B2GP-PLYP-D3(BJ)//ωB97X-D3(BJ) gives electron-impact ion-pair formation from gas-phase Pt(OAc) giving Pt⁺ + OAc⁻ (remark: not checked against measurements; includes a large, rough spin-orbit shift) a thermochemical reaction threshold ΔE(0 K) of 8.68 eV. HSE06+D3(BJ)//r²SCAN+rVV10 gives a single Co adatom on monolayer 1T-HfS2 (unreacted with the surface) (remark: the same calculation in r2SCAN+rVV10 missed its lab check) an adsorption energy relative to the isolated gas-phase atom (positive = exothermic) of 2.59 eV. r²SCAN+rVV10//rev-vdW-DF2 gives the reaction Al(dmap)I2* → AlI2* + dmap* on Al-terminated θ-CuAl2(001) (dmap: 1-dimethylamino-2-propoxide) (remark: this method puts whole depositions too far uphill) a surface reaction energy ΔE, each adsorbate in its own cell of 0.05 eV. rev-vdW-DF2//r²SCAN+rVV10 predicts that initially bare m-ZrO2(-111) after substitution of 0.8 O/nm² by 2 Cl per O removed (1.33 nm² supercell) has a vacuum-level shift ΔE_vac from the unmodified surface, with the slab-interior potential as reference of 0.36 eV. PBEsol on r²SCAN geometries gives 1/3[-12-10](10-10) slip in hexagonal beryllia (P63mc) (interplanar spacing at the slip plane 1.54 Å, 2% biaxial tensile strain in the slip plane) (remark: not checked against measurements) an unstable stacking-fault energy, also relaxed sideways of 2400 mJ/m². a mean-field microkinetic model on r²SCAN+rVV10//rev-vdW-DF2 (worse than guessing on published processes) predicts that thermal ALD of Ni2Si on Ni-terminated δ-Ni2Si(100) (axes b < a < c) from Ni(EtCp)2, then SiH3Cl (doses: 10 Pa for 2 s then 100 Pa for 10 s, with 5 s purges) (remark: this model missed its lab check; growth from the precursor alone may be false; the model has no sink for the precursor's carbon, so any that stays limits growth; some by-products' volatility is assumed; saturation is unsure, as dense layers rebuild the surface; no growth of Ni2Si, with solid C favoured; that may be false, as this functional puts deposition too far uphill; not yet steady) has a net Ni GPC at 200 °C of 0.0055 atoms/nm² and a net Si GPC at 200 °C of 0.00 atoms/nm². rev-vdW-DF2 gives H adatom defect on a suspended 1T-ZrSe2 monolayer (remark: a shallow level, mostly set by the cell's size; depends on the cell's size; such values missed their lab check) a (0/1+) level relative to the valence band maximum of 0.29 eV, a (0/1+) level's depth below the conduction band minimum of 0.17 eV and a position of the +1/0 defect transition level relative to E_vac of -5.48 eV. HSE06 on r²SCAN geometries predicts that an O atom (neighbours Ga at 1.79 Å (which has 4 O), Ga at 1.82 Å (5 O); 3.53 Å from the defect) at an O vacancy holding one H (charge -1; as H on metal; the missing O was bonded to 2 Ga and 2 Zn; nearest metals Ga at 1.1 Å, Ga at 1.7 Å, Zn at 2.5 Å, Ga at 3.2 Å and Zn at 3.4 Å) in amorphous Ga-Zn-O with Ga:Zn = 2:1 (remark: such values missed their lab check; a learned potential made the glass; metals trap two of the electrons, and in HSE06 such forms are almost never as stable as charge +1; includes a lasting rearrangement of the glass) has a ¹⁷O quadrupolar coupling constant C_Q of -4.85 MHz and a quadrupole asymmetry parameter η of 0.74. DFT-PBEsol predicts that polar orthorhombic (Pca21) HfO2 with Si on 6.25% of the cation sites, with the dopants filling adjacent cation planes in turn, normal to the polar phase's c axis (stress-free, Hf30Si2O64 cell, single domain, axis 1 the long one and 3 along the polarization as counted from fluorite) (remark: not checked against measurements) has a C11 of 318 GPa, a C22 of 372 GPa, a C33 of 382 GPa, a C23 of 129 GPa, a C13 of 103 GPa and a C12 of 127 GPa. B2GP-PLYP-D3(BJ)//ωB97X-D3(BJ) predicts that the gas-phase dissociative electron attachment e⁻ + InCl(NMe3) → In(NMe3)⁻ + Cl (remark: not checked against measurements) has a thermochemical reaction threshold ΔE(0 K) of 4.61 eV. r²SCAN-D4//ωB97X-D3(BJ) predicts that gaseous C2H6 (name: ethane) (remark: this method's mean absolute error is over its lab check's limit) has a vertical ionisation energy (VIE) of 12.03 eV. optB88-vdW//r²SCAN+rVV10 gives an inhibitor layer of trimethoxy(propyl)silane (bound by Si(nPr)(OMe)3 → SiC5H13O2* + CH3O*) on amorphous MoO3 with 4.1 OH per nm² (a model of molybdenum's native oxide) (1.46 nm² cell) (remark: r2SCAN+rVV10 missed its lab check on layers' densities and losses; one patch of a glass that a learned potential made; the reference surface relaxed to a lower form) an incremental reaction energy per molecule from 0 to 0.7 molecules per nm² of -1.27 eV.